1. zinc-blende gallium monoarsenide (F-43m, #216), Ga-Se pair (Ga_{As}–Se_{As}), charge -1, atom: As with 4 Ga at 2.43 to 2.48 Å, 4.0 Å from the defect: PBEsol ΔSCF on r2SCAN geometries (remark: such values missed their lab check; one k-point can split like atoms by about 0.3 eV) As 3d binding energy shift with respect to the pristine bulk -0.35 eV